{"formula": "ZnZr2N", "sg": "No. 63", "xc": "r2SCAN", "net moment [μB per atom]": 0.00}